First-principles data

SrRuPF in P4/nmm, #129 by r²SCAN → magnitude of the Ru quadrupole coupling constant 57.5 MHz, highest pure quadrupole resonance frequency of ruthenium 17.3 MHz, principal EFG component Vzz at the P site -3.01 ×10²¹ V/m², asymmetry parameter of the electric field gradient at P 0.00, principal EFG component Vzz at the F site 1.20 ×10²¹ V/m², asymmetry parameter of the electric field gradient at F 0.00
BaCaHg2F8 in I-4m2 by r²SCAN → magnitude of the Ca quadrupole coupling constant 0.805 MHz, highest pure quadrupole resonance frequency of calcium 0.172 MHz, principal EFG component Vzz at the F site -4.52 ×10²¹ V/m², asymmetry parameter of the electric field gradient at F 0.68
Zr5Sb3S in P6_3/mcm, #193 by r²SCAN → magnitude of the S quadrupole coupling constant 4.60 MHz, highest pure quadrupole resonance frequency of sulfur 2.30 MHz
Ti4NbC3N2 in R-3m, #166 by r²SCAN → magnitude of the N quadrupole coupling constant 0.145 MHz, highest pure quadrupole resonance frequency of nitrogen 0.108 MHz
Sr2Pt4GeSi3 in P-4m2, #115 by r²SCAN → magnitude of the Ge quadrupole coupling constant 40.6 MHz, highest pure quadrupole resonance frequency of germanium 6.77 MHz
RbThBS4 in P21/m by r²SCAN → magnitude of the Th quadrupole coupling constant 1968 MHz, highest pure quadrupole resonance frequency of thorium 531 MHz, principal EFG component Vzz at the B site 0.31 ×10²¹ V/m², asymmetry parameter of the electric field gradient at B 0.37, magnitude of the B quadrupole coupling constant 0.302 MHz, highest pure quadrupole resonance frequency of boron 0.155 MHz
Mg2Ni2PtZn5 in P4/mbm, #127 by r²SCAN → magnitude of the Ni quadrupole coupling constant 4.26 MHz, highest pure quadrupole resonance frequency of nickel 2.19 MHz
Mg3GeI8 in R-3m by r2SCAN+rVV10 → magnitude of the Ge quadrupole coupling constant 0.183 MHz, highest pure quadrupole resonance frequency of germanium 0.030 MHz
Tl2AgNbSe4 in Fddd, #70 by r2SCAN+rVV10 → magnitude of the Nb quadrupole coupling constant 12.9 MHz, highest pure quadrupole resonance frequency of niobium 1.98 MHz, principal EFG component Vzz at the Se site 11.3 ×10²¹ V/m², asymmetry parameter of the electric field gradient at Se 0.27
CsLiCeBr6 in P-31c, #163 by r2SCAN+rVV10 → magnitude of the Li quadrupole coupling constant 0.0090 MHz, highest pure quadrupole resonance frequency of lithium 0.0045 MHz, principal EFG component Vzz at the Ce site -0.26 ×10²¹ V/m², asymmetry parameter of the electric field gradient at Ce 0.00, principal EFG component Vzz at the Br site 7.74 ×10²¹ V/m², asymmetry parameter of the electric field gradient at Br 0.62
CuZnSb2 in P-3m1, #164 by r²SCAN → magnitude of the Zn quadrupole coupling constant 5.40 MHz, highest pure quadrupole resonance frequency of zinc 1.62 MHz, principal EFG component Vzz at the Sb site 4.53 ×10²¹ V/m², asymmetry parameter of the electric field gradient at Sb 0.00, magnitude of the Sb quadrupole coupling constant 59.5 MHz, highest pure quadrupole resonance frequency of antimony 17.8 MHz
LaCrN2 in Cmce, #64 by r²SCAN → magnitude of the Cr quadrupole coupling constant 18.5 MHz, highest pure quadrupole resonance frequency of chromium 9.32 MHz
C10H10Br2Cl4CuN2 in C2/c, #15 by r2SCAN+rVV10 → magnitude of the Cu quadrupole coupling constant 80.9 MHz, highest pure quadrupole resonance frequency of copper 40.4 MHz, principal EFG component Vzz at the Br site 82.7 ×10²¹ V/m², asymmetry parameter of the electric field gradient at Br 0.12, magnitude of the Br quadrupole coupling constant 617 MHz, highest pure quadrupole resonance frequency of bromine 309 MHz
SrCu2AgSb2 in P-3m1, #164 by r²SCAN → magnitude of the Sb quadrupole coupling constant 84.4 MHz, highest pure quadrupole resonance frequency of antimony 25.3 MHz
BaAu4Sb4 in P42/n by r2SCAN+rVV10 → magnitude of the Sb quadrupole coupling constant 394 MHz, highest pure quadrupole resonance frequency of antimony 112 MHz
LiBiBr4 in C2/m, #12 by r2SCAN+rVV10 → magnitude of the Bi quadrupole coupling constant 279 MHz, highest pure quadrupole resonance frequency of bismuth 46.4 MHz
CaTiIr2 in P4/mmm, #123 by r²SCAN → magnitude of the Ti quadrupole coupling constant 7.36 MHz, highest pure quadrupole resonance frequency of titanium 1.58 MHz
RbLuMnS3 in Cmcm by r2SCAN+rVV10 → magnitude of the Lu quadrupole coupling constant 818 MHz, highest pure quadrupole resonance frequency of lutetium 171 MHz, principal EFG component Vzz at the Mn site -3.88 ×10²¹ V/m², asymmetry parameter of the electric field gradient at Mn 0.19, magnitude of the Mn quadrupole coupling constant 31.0 MHz, highest pure quadrupole resonance frequency of manganese 9.22 MHz
BaZnSn2 in Cmcm, #63 by r²SCAN → magnitude of the Zn quadrupole coupling constant 3.68 MHz, highest pure quadrupole resonance frequency of zinc 1.10 MHz
CaAu3InAl in C2/c, #15 by r²SCAN → magnitude of the In quadrupole coupling constant 414 MHz, highest pure quadrupole resonance frequency of indium 68.9 MHz, principal EFG component Vzz at the Al site -0.29 ×10²¹ V/m², asymmetry parameter of the electric field gradient at Al 0.67, magnitude of the Al quadrupole coupling constant 1.01 MHz, highest pure quadrupole resonance frequency of aluminum 0.283 MHz
MgTaNbO6 in P2_12_12, #18 by r²SCAN → magnitude of the Nb quadrupole coupling constant 55.7 MHz, highest pure quadrupole resonance frequency of niobium 9.20 MHz
MgAgInGa in R3m, #160 by r²SCAN → magnitude of the Ga quadrupole coupling constant 6.52 MHz, highest pure quadrupole resonance frequency of gallium 3.26 MHz
ZrCuZn11 in C2/m by r²SCAN → magnitude of the Cu quadrupole coupling constant 6.22 MHz, highest pure quadrupole resonance frequency of copper 3.25 MHz
NiPd3Zn in C2/c, #15 by r²SCAN → magnitude of the Zn quadrupole coupling constant 5.09 MHz, highest pure quadrupole resonance frequency of zinc 1.50 MHz
3C-BaRuO3 by r²SCAN → magnitude of the O quadrupole coupling constant 7.15 MHz, highest pure quadrupole resonance frequency of oxygen 2.15 MHz
Nb6RuPd in I4/mmm, #139 by r²SCAN → magnitude of the Pd quadrupole coupling constant 119 MHz, highest pure quadrupole resonance frequency of palladium 35.7 MHz
CsAlPH in P63mc by r²SCAN → magnitude of the Al quadrupole coupling constant 2.09 MHz, highest pure quadrupole resonance frequency of aluminum 0.628 MHz, principal EFG component Vzz at the P site -4.13 ×10²¹ V/m², asymmetry parameter of the electric field gradient at P 0.00, principal EFG component Vzz at the H site 0.88 ×10²¹ V/m², asymmetry parameter of the electric field gradient at H 0.00
CsAuAl2Br8 in R-3, #148 by r2SCAN+rVV10 → magnitude of the Al quadrupole coupling constant 0.178 MHz, highest pure quadrupole resonance frequency of aluminum 0.053 MHz
Ac2ZnCoO6 in R-3 by r2SCAN+U → magnitude of the O quadrupole coupling constant 6.38 MHz, highest pure quadrupole resonance frequency of oxygen 1.91 MHz
Ti4Sn2CO in P-3m1, #164 by r²SCAN → magnitude of the O quadrupole coupling constant 1.18 MHz, highest pure quadrupole resonance frequency of oxygen 0.354 MHz
CrVF5 in C2/c, #15 by r2SCAN+U → magnitude of the V quadrupole coupling constant 8.85 MHz, highest pure quadrupole resonance frequency of vanadium 1.89 MHz
LaPdAu3 in P2_1/m, #11 by r²SCAN → magnitude of the Pd quadrupole coupling constant 185 MHz, highest pure quadrupole resonance frequency of palladium 54.5 MHz